At the DFT-LDA level, ordered HgSe0.8Te0.2 (space group #160) shows a formation energy of -0.18 eV/atom. According to PET-OMAD-S (machine-learned potential), Pb2SnSSe2 (space group #164) (remark: without LO-TO splitting) has a highest zone-center phonon frequency of 187 cm-1. According to MACE-MPA-0 (machine-learned potential), ordered Ge0.25Sn0.625Si0.125 (space group #35) has a formation energy of 0.16 eV/atom. At the vdW-DF level, Si5C (space group #156) shows a calculated band gap of 0.00 eV. According to DFT (PBEsol), Al2Sc6BO (space group #225) has a lowest optical phonon at the zone centre (negative if imaginary) of 101.8 cm⁻¹, an electron-phonon coupling constant λ of 0.122 and an electrons' mean free path at 300 K of 12.16 nm. At the hybrid DFT (HSE06) level, AuRb2Cl (space group #225) (on the lattice of Cs2AuCl) shows a calculated smallest direct gap of 3.824 eV. At the hybrid DFT (HSE06) level, ZnSrBa2S4 (space group #10) shows a calculated smallest direct gap of 2.569 eV. At the DFT-LDA level, K3VO4 (space group I-42m) (+2% biaxial strain in the (001) plane, other dimensions held) shows an energy relative to the unstrained cell of 4.574 meV/atom and a mean in-plane stress, positive in tension of 1.864 GPa. At the HISS level, Mg4SSe2Te (space group #25) shows a calculated smallest direct gap of 3.233 eV, a shear modulus (Hill average) of 17.45 GPa, a Young's modulus (Hill average) of 46.85 GPa, a Poisson's ratio (Hill average) of 0.343, a longitudinal speed of sound in a polycrystal of 4.768 km/s and a transverse speed of sound in a polycrystal of 2.333 km/s. At the hybrid DFT (HSE06) level, Zn2Co2Ge (space group #164) (-1.6% uniaxial strain along [11-20]) shows a calculated band gap of 0.00 eV. According to DFT (PBEsol), La6Sb2Se3S (space group #5) (remark: without LO-TO splitting) has a highest zone-center phonon frequency of 227 cm-1. At the MGGAC level, D023 InPd3 (+2% uniaxial strain along [001]) shows a density of states within about 0.2 eV of the Fermi level of 0.298 states/eV per atom. According to r²SCAN+D4, Ag5H4F (space group #12) has a density of states within about 0.2 eV of the Fermi level of 0.088 states/eV per atom. At the HSEsol level, Al4CuTi5 (space group #123) shows a calculated band gap of 0.00 eV. At the DFT (r2SCAN) level, FeNaS3 (space group #148) (-1% biaxial strain in the (0001) plane) shows an energy relative to the unstrained cell of 1.690 meV/atom and a mean in-plane stress, positive in tension of -1.442 GPa. According to hybrid DFT (HSE06), Mo3V (space group #225) has a volume of 14.8 Å³/atom. At the TM level, In2ScYN4 (space group #99) shows a volume of 12.9 Å³/atom. At the hybrid DFT (HSE06) level, Cd3BeTe4 (space group #215) shows a formation energy of -0.54 eV/atom. According to mBJ, Zn2Hg2CdS5 (space group #160) has a mean electron effective mass of 0.21 m_e. At the r²SCANh level, zinc-blende beryllium selenide (space group #216) shows a calculated band gap of 3.66 eV. When BeSe (F-43m) is measured, the band gap is 4.2 eV. According to DFT (r2SCAN), AlAuS2 (space group #122) has a hole mass (harmonic mean over directions) of 0.765 m_e and a highest zone-centre vibration of the computed cell of 445.2 cm⁻¹. According to DFT (PBEsol), Pb3As4 (space group P-43m) has a bulk modulus of 28 GPa. At the DFT (PBEsol) level, In2Mg2CaBa (space group #164) shows a volume of 30.1 Å³/atom. According to hybrid DFT (HSE06), CuZrGeSi (space group #129) has a density of states within about 0.2 eV of the Fermi level of 0.323 states/eV per atom, a shear modulus (Hill average) of 88.40 GPa, a Young's modulus (Hill average) of 216.4 GPa, an elastic constant C11 of 228.3 GPa, an elastic constant C12 of 86.20 GPa and an elastic constant C13 of 88.43 GPa.